Computed values

Q: What does hybrid DFT (HSE06) give for a Fe interstitial (Fe$_\text{i}$) in cubic zinc telluride (remark: the guest may have taken a host atom's site)?
A: The nearest-neighbour Fe–Zn distance, charge state 0 is 2.40 Å and the nearest-neighbour Fe–Zn distance, charge state -1 is 2.46 Å.